Simulation summary

rVV10 gives As$_2$C$_2$F$_{12}$N$_2$Te$_4$ (P2$_1$/c) (at 3 GPa) a m$_e$* of 1.01 m₀.
EV93 predicts that Lu$_2$NbO$_7$Ti (Cmcm) (remark: doubtful) has a m$_e$* of 7.63 m₀.
DFT (PBEsol) predicts that Rb$_2$SSb$_2$Se$_3$ (P1) has a m$_e$* of 0.47 m₀.
AK13 predicts that Cu2CdGeSeS3 (P1) (P1 order with 50% unlike pairs) has a m$_e$* of 0.25 m₀.